DFT results

Task: estimate the LDA on r2SCAN+rVV10 geometries result for a freestanding (001)-oriented monoclinic HfO2 (P21/c) thin film with a thickness of 6 cation layers (p(2×1), clean surfaces, 2 substitutional Sc at Hf sites with 1 O vacancy per 53 Å² cell, dopants in the middle of the film) (remark: not checked against measurements).
Answer: Sc substitution energy, bixbyite-structure Sc2O3 consumed and monoclinic HfO2 produced 0.771 eV per Sc and magnitude of the doping-induced change in the vacuum-level step 0.45 eV

Task: estimate the RPBE-D3(0) on r2SCAN+rVV10 geometries result for one N atom on a suspended h-BN monolayer with a six-atom vacancy formed by removing one ring (as landed).
Answer: magnetic moment from the integrated net spin density 1 μB

Task: estimate the HSE06 on r2SCAN+rVV10 geometries result for monoclinic (P21/c) Hf0.5Zr0.5O2 with Cr on 18.8% of the cation sites and compensating vacancies on 4.69% of the O sites (stress-free, one quasi-random Hf13Zr13Cr6O61 cell) (remark: not checked against measurements).
Answer: calculated VBM–CBM gap (counting any defect levels) 3.60 eV

Task: estimate the PBEsol on HSE06 geometries result for Ag on Zn's site next to Na on Zn's site in wurtzite ZnO [P63mc] (charge -1, spin 1/2, about Cs symmetry, nucleus: O with 3 Zn at 1.94 to 1.95 Å and 1 Ag at 2.26 Å, 2.26 Å from the atom with the most spin, mean of 2 alike) (remark: sensitive to the k-mesh; the sign means little, as η is near 1).
Answer: eQV_zz/h at the ¹⁷O nucleus -1.07 MHz

Q: What does r2SCAN+rVV10 give for a gain peak (mostly the O-H stretch of hydrogen-bonded OH bonded to two Hf; the higher in wavenumber of 2 such) in the infrared difference spectrum (after less before, reacting groups only, field normal to the surface, 20 cm-1 line width) of the step O-HfCl3* + H2O → O-HfCl2(OH)* + HCl (earlier: HfCl4 binds at O-H and loses Cl as HCl) on amorphous HfO2 with 6.7 OH per nm² (1.2 nm² cell) (remark: such values missed their lab check in r2SCAN+rVV10; one small patch, and a learned potential made the glass; the product may have lower forms)?
A: The harmonic vibrational frequency is 3601 cm⁻¹.

Q: What does r2SCAN+rVV10 give for a shorted capacitor of tetragonal (P4mm) PbTiO3 (001) between Ru(0001) electrodes (11 cation planes thick, ending in TiO2, hcp Ru strained to fit the film, abrupt single-domain model, planes counted from the interface that the polarization points away from) (remark: not checked against measurements)?
A: The PDOS of cation plane 7 at the Fermi level is 0.013 per eV per cation, the PDOS of cation plane 8 at the Fermi level is 0.00062 per eV per cation, the PDOS of cation plane 9 at the Fermi level is 0.049 per eV per cation, the PDOS of cation plane 10 at the Fermi level is 0.018 per eV per cation and the PDOS of cation plane 11 at the Fermi level is 0.28 per eV per cation.

Task: estimate the r2SCAN+rVV10 result for the band of the N-H stretch of hydrogen-bonded NH bonded to three Al (one mode per cell) at the reacting site after the step O-H* + HfCl4 → O-HfCl3* + HCl on (OH + H)/AlN(10-10) at full coverage (one OH atop each surface Al, one H atop each surface N) (simulation cell of 0.9 nm²) (remark: the product may have lower forms).
Answer: mean length of the bonds involved in the stretch 1.032 angstrom, Cartesian spring constant between the bonded atoms along the internuclear axis 35.6 eV/Å² and H···O hydrogen bond distance 2.17 angstrom

Q: What does DFT-HSE06 give for C occupying one Si site near the interface between (11-20)-oriented 4H-SiC and its SiO2 overlayer (2.0 Å from interface 2 in a-SiO2, coordinated by 1 C and 3 O) (remark: one site in one model; one charge is only metastable; includes a wider rearrangement of the stack; not converged with the cell's size; its depth differs with its charge; this method missed its lab check; includes rebonding)?
A: The Franck–Condon level for -2 → -1 above the valence band top of 4H-SiC is 1.32 eV, the energy gained by relaxing the defect in charge state -1 from the geometry of charge state -2 is 1.83 eV and the mass-weighted structural difference between the equilibrium geometries in charge states -1 and -2 is 9.4 amu^½ Å.

Q: What does r2SCAN on HSE06 geometries give for a magnesium vacancy next to a lithium-on-magnesium substitution in rock-salt magnesium monoxide (charge -1, spin 1, about C2v symmetry, nucleus: O with 6 Mg at 2.08 to 2.14 Å, 2.93 Å from the atom with the most spin, mean of 4 alike) (remark: in a test radical the isotropic part was over 25% off the all-electron value)?
A: The ¹⁷O A_iso is -1.51 MHz and the ¹⁷O anisotropic hfi parameter (A∥ − a)/2 is -2.41 MHz.

Task: estimate the DFT-r2SCAN result for an In atom (neighbours O at 2.05, 2.11, 2.15, 2.17, 2.31 and 2.59 Å; nearest metal Zn at 3.06 Å; 5.27 Å from the defect) at an O vacancy holding one H (charge 0; as H on metal; the missing O was bonded to 1 In, 1 Ga and 1 Zn; nearest metals Ga at 1.9 Å, Zn at 1.9 Å, In at 2.5 Å, Ga at 2.6 Å and In at 2.9 Å) in amorphous InGaZnO4 (remark: a learned potential made the glass; it may ionize in a larger cell; this form is never the stable one in HSE06).
Answer: l = 0 component of the spin population in the atom's PAW augmentation sphere 0.004 electrons, on-site p spin magnetisation within the PAW radius 0.002 electrons and d-projected spin population within the atomic PAW sphere 0.000 electrons

Task: estimate the r2SCAN+rVV10 result for the reaction O-H* + SiMe(NMe2)3 → O-SiMe(NMe2)2* + HNMe2 (first ligand exchange) on non-crystalline SiO2 bearing 4.1 surface OH groups per nm² (simulation cell of area 1.45 nm²) (remark: one patch of a glass that a learned potential made).
Answer: highest occupied level of the slab relative to the vacuum level before the reaction -8.14 eV, E_LUMO of the slab vs. vacuum (before the step) -1.94 eV and outward dipole change Δμ per cell (TS − initial surface) 0.68 e Å

Q: What does DFT-r2SCAN give for a Zn atom (bonded to 4 O; 3.29 Å from the defect) at an O vacancy (charge +2; the missing O was bonded to 2 Ga and 1 Zn; nearest metals Ga at 1.6 Å, Ga at 2.0 Å, Zn at 2.4 Å, Ga at 3.3 Å and Zn at 3.3 Å) in amorphous mixed oxide of indium, gallium and zinc in the atomic proportions 1:3:6 (remark: such values missed their lab check; a learned potential made the glass; includes a lasting rearrangement of the glass)?
A: The QCC C_Q for Zn-67 is 30.3 MHz and the quadrupolar asymmetry is 0.75.